DFT results

At the optB86b-vdW level, a neutral Si interstitial in LaV2Si2C (space group P4/mmm) (24-atom cell) shows a DOS within ~0.4 eV of EF of 0.647 states/eV per atom. According to r2SCAN+rVV10, a neutral Zr monovacancy (V_Zr) (next to 3 Se and 3 Te) in ZrPtSe₂Te₂ (space group P3m1, No. 156) (simulation box of 36 atoms) has a DOS within ~0.4 eV of EF of 0.297 states/eV per atom. According to HSE06, a Cd dopant on a Zn site (Cd_Zn) in Ca₃Cu₂Zn₂Sb₄ (space group P-3m1, No. 164) (substitution level 1/6) (remark: doubtful: the average over energy may be far from the value at the Fermi level itself, and can even change the other way) has a DOS within ~0.4 eV of EF of 0.022 states/eV per atom. At the PBEsol level, a neutral Cu monovacancy (V_Cu) (next to 9 Al and 3 Mo) in ordered W₀.₅Mo₀.₅CuAl₄ (space group P312, No. 149) (simulation box of 36 atoms) shows a DOS within ~0.4 eV of EF of 0.577 states/eV per atom.